Simulation summary

* monoclinic Au5La3Si2 (P21/c): r2SCAN magnetic moment per atom 0.00 Bohr magnetons per atom
* rhombohedral Y6B (R-3m): r2SCAN (remark: the magnetic order is undecided) magnetic moment per atom 0.00 Bohr magnetons per atom